Calculated properties

With r2SCAN, we obtain for apatite-type barium bromophosphate a rms displacement along one axis at 0 K (Ba) of 0.038 Å, a rms displacement along one axis at 0 K (P) of 0.043 Å, a rms displacement along one axis at 0 K (O) of 0.065 Å and a rms displacement along one axis at 0 K (Br) of 0.046 Å. With r2SCAN, we obtain for CuBa$_4$Sb$_3$O$_{12}$ [Im$\bar{3}$m] a rms displacement along one axis at 0 K (Ba) of 0.036 Å, a rms displacement along one axis at 0 K (Cu) of 0.050 Å, a rms displacement along one axis at 0 K (Sb) of 0.029 Å and a rms displacement along one axis at 0 K (O) of 0.061 Å.